Computed values

Sr₂SnZrO₆ (P4/mmm), external pressure of 3 GPa by DFT-PBEsol -> change in volume -1.759 %